At the DFT-LDA level, perovskite SrZrO3 with 1 Mg and 2 Nb both substituting for Zr per 8 formula units (lowest-energy ordering found, zero-stress cell, space group P-1, pseudocubic lattice parameters a ≤ b ≤ c, single domain at 0 K under fixed strain) (remark: the same calculation in r2SCAN+rVV10 missed its lab check) shows a smallest eigenvalue of the static dielectric tensor of 34.1, a middle eigenvalue of ε_static of 37.2 and a static dielectric constant εs (largest principal component) of 49.0. At the r2SCAN with a full core hole level, the mean spectrum of 8 random O atoms in amorphous In-Ga oxide (In:Ga = 2:1) (defect-free, quenched sample 6, 1 eV broadening, energy scale calibrated to ZnO's measured peak) (remark: such values missed their lab check; a learned potential made the glass) shows a leading-edge position of the O K-edge XAS at σ_abs = 0.25 Mb of 531.64 eV, an absorption-weighted mean photon energy ⟨E⟩ at the O K edge from 528 to 548 eV of 538.36 eV, an E_peak (O K-edge XAS, peak 1 of 2) of 533.4 eV and an O K-edge NEXAFS peak energy (2nd peak out of 2) of 538.4 eV.